Calculated properties

- AlZr$_3$ (Pm-3m), C interstitial defect: PBEsol + defect scattering theory (remark: not checked against measurements) dilute-limit defect resistivity per at.% 31.2 μΩ cm per at.%
- Si$_2$Ti (Fddd), B interstitial defect, lattice parameters ordered a < b < c: PBEsol + defect scattering theory (remark: not checked against measurements) Δρ$_0$,avg/c in the dilute limit 5.69 μΩ cm per at.%
- SiY (Cmcm), off-center substitutional Cl at the Si site: RPBE + defect scattering theory (remark: not checked against measurements) Δρ$_0$,avg/c in the dilute limit 36.8 μΩ cm per at.%
- Al (Fm-3m), F interstitial defect: r2SCAN + defect scattering theory dilute-limit defect resistivity per at.% 2.75 μΩ cm per at.%